A surface Hf atom (bonded to 6 O, and to F of the adsorbate; 1.9 Å below the adsorbate-free surface's top heavy atom) beside intact adsorbed HF on OH-terminated m-HfO2(-111) (terminal OH: 2.3 nm⁻², bridging OH: 2.3 nm⁻²) (adsorbed at a surface density of 0.76 × 10¹⁴ per cm²) was studied in HSE06 ΔSCF on r2SCAN+rVV10 geometries (remark: its lab check passed, but had no case like this; at best metastable, as a reacted form is lower; less sure for a transition metal in a compound), where its hafnium 4f7/2 core-electron binding energy shift (ΔCEBE) from the same level in the substrate equals 0.32 eV.